Na2O2 (No. 189) / DFT (PBEsol) / shear modulus 32 GPa / modulus of elasticity 79 GPa
MnScHf3N5 (No. 156) / DFT (r2SCAN) / shear modulus 115 GPa / modulus of elasticity 293 GPa